First-principles data

GGA-PBEsol run on Ag₂ZnGeS₃Te in Cm, monoclinic finished: mean atomic volume = 23 Å^3/atom